First-principles data

diamond-cubic Ge [Fd-3m], C on Ge's site next to a vacancy of Ge, at the measured lattice, charge -1, spin 1/2, about Cs symmetry, nucleus: Ge with 4 Ge at 2.44 to 2.48 Å, 3.55 Å from the atom with the most spin by PBEsol on HSE06 geometries (remark: sensitive to the k-mesh) -> net spin on the atom (in its Voronoi cell) 0.033 electrons
reaction chd* → cyclo[CH2CHCHCHCHCH]* + H* on Ir(111) precovered with 1.9 hfac per nm², 1.61 nm² cell, chd: 1,3-cyclohexadiene, hfac: hexafluoroacetylacetonate by rev-vdW-DF2 (remark: this method missed its lab check on clean surfaces' barriers) -> activation barrier from the adsorbed reactant 0.45 eV
α-cristobalite SiO2(101) slab bearing 4.9 single silanols (≡Si-OH) per square nanometer of surface, band of the antisymmetric C-H stretch of CH2 bonded to C and O (the lower in wavenumber of 2 such; one mode per cell) at the reacting site after the step O-HfCl3* + glycol → O-HfCl2(OCH2CH2OH)* + HCl (earlier: HfCl4 binds at O-H and loses Cl as HCl), 1.6 nm² cell by r2SCAN+rVV10 (remark: not checked against measurements; the product may have lower forms) -> infrared intensity (per cell, field normal to the surface) 7.3 km/mol
amorphous In-Ga-Zn-O (In:Ga:Zn = 1:1:4), O atom (bonded to 2 In and 2 Zn; 2.57 Å from the defect) at an O vacancy holding two H (charge 0; as two H on metals; the missing O was bonded to 1 In, 1 Ga and 2 Zn; nearest metals Ga at 1.8 Å, Zn at 2.1 Å, In at 2.4 Å, Zn at 2.6 Å and Ga at 3.3 Å) by HSE06 on r2SCAN geometries (remark: such values missed their lab check; a learned potential made the glass) -> quadrupole coupling C_Q of ¹⁷O -0.85 MHz